Computed values

Compound, System, Functional, Remark, "Bader charge on B in the core-hole state, including the charge of the hole [e]", Gain in QTAIM electron population of the adsorbate due to the core hole (exaggerates the charge transfer)
adsorbate-free (100) surface of Si0.5Ge0.5 with p(2×2)-ordered tilted dimers, "B atom (in BCl2; bonded to 2 Cl, and to Ge of the surface) of reacted BCl3 (split into BCl2 (on Ge) and Cl (on Si)), θ = 0.82 nm⁻²", r2SCAN on r2SCAN+rVV10 geometries, "one random arrangement of the alloy; other products may be lower; less sure, as electrons probably drifted into a level that the hole pulls down", 0.09, 0.92